First-principles data

Al–As bond oxidation in AlCl2(H2O)-AsH2 (AlAs cluster model) by aqueous H2O2, alternative path (not the lowest found) via multi-step oxidation, 3 extra explicit waters, 1 M etchant by LC-ωPBE-D3(BJ)/SMD//B3LYP-D4 (remark: this method missed its lab check; the metal has fewer neighbors than in many solids, so may react far more easily than its film; the metal may hold too few waters; ωB97M-V's barriers on metals are below measured ones) -> effective activation Gibbs energy at 25 °C (maximum rise above the lowest preceding minimum, reactants included) 68.6 kJ/mol
Ge–Si oxidation reaction between HO2⁻ and the Ge(OH)2F–SiH3 molecular cluster model of SiGe in aqueous solution, alternative path (not the lowest found) via multi-step oxidation, 3 extra explicit waters, 1 M etchant by ωB97M-V/C-PCM//B3LYP-D4 (remark: this method missed its lab check; rough, as a constrained structure stands in for a saddle; ωB97M-V's barriers for Ge and SiGe are far above those from measured etch rates) -> effective activation Gibbs energy at 25 °C (maximum rise above the lowest preceding minimum, reactants included) 88.8 kJ/mol
the aqueous cleavage of the Ti-O bond of Ti(OH)F2-OTi(OH)3 (a cluster model of TiO2) by water, 3 further explicit waters, in pure water, hydrolysis by ωB97M-V/C-PCM//B3LYP-D4 (remark: this method missed its lab check; the metal has fewer neighbors than in many solids, so may react far more easily than its film; the metal may hold too few waters; ωB97M-V's barriers on metals are below measured ones; forms with a further bridge, which can be much lower, were left out) -> effective activation Gibbs energy at 25 °C (maximum rise above the lowest preceding minimum, reactants included) 60.6 kJ/mol, log₁₀(k_TST/s⁻¹) per bond (pure H₂O, 25 °C) 2.2
the aqueous cleavage of the Si-C bond of Si(OH)3-CH3 (a cluster model of a low-k organosilicate) by HF2⁻, no further explicit waters, etchant at 1 mol/L, associative path by ωB97M-V/C-PCM//B3LYP-D4 (remark: this method missed its lab check; B3LYP-D4 and ωB97M-V disagree, so the saddle may be misplaced; with so few waters the barrier may be far off) -> effective activation Gibbs energy at 25 °C (maximum rise above the lowest preceding minimum, reactants included) 146.0 kJ/mol, log10 of the Eyring rate constant per bond (s⁻¹) at 25 °C and 1 M etchant -12.8